DFT results

InGaZnO4 (amorphous), reaction Zn-O + NH3 → Zn-NH2 + H-O of one molecule with one Zn-O bond, 2 typical bonds, averaged; r2SCAN+rVV10 (remark: barely checked against measurements; a learned potential made the glass; probably about 0.2 eV too low, to judge by coupled cluster on molecules; the search is unsure in glasses with a metal; the molecule may have easier ways to react; at some sites the attacked bond doesn't fully break); transition-state energy (relative to the free gas and the empty glass) 1.87 eV